Simulation summary

Q: What does r²SCAN+rVV10 give for a C atom (in C3H7O2V; bonded to H, O and 2 C) of the adsorbed product of the step O-H* + O-VO(OiPr)2* → (O)2VO(OiPr)* + iPrOH (earlier: VO(OiPr)3 binds at O-H and loses OiPr as iPrOH) on SiO2 (amorphous, 4.1 surface OH per nm²) (adsorbed at an areal density of 0.69/nm²) (remark: one small patch, and a learned potential made the glass; the surface is metastable, as it has a lower form; the product may have lower forms)?
A: The internuclear distance of the carbon-hydrogen bond is 1.09 Å, the internuclear distance of the carbon-oxygen bond is 1.46 Å, the r(C-C) is 1.51 Å and the z coordinate relative to the highest non-hydrogen atom of the slab without adsorbate is 2.4 Å.